DFT-r2SCAN predicts that Cu(C) in diamond (carbon) (-1 charge state with 2 unpaired e⁻) (remark: rough, as its spin state depends on the k-points) has a distance between Cu and its nearest C neighbour of 1.76 angstrom, a spring constant for stretching between copper and the closest carbon atom of 24.4 eV/Å², an interatomic distance r_Cu–C (2nd nearest C) of 1.76 angstrom, a Cu–C stretching force constant for the 2nd nearest C atom of 23.1 eV/Å², an interatomic distance r(Cu–C) to the 3rd through 4th closest C atoms of 1.80 angstrom and a radial force constant per pair for the 3rd to 4th shortest Cu–C distances of 18.1 eV/Å².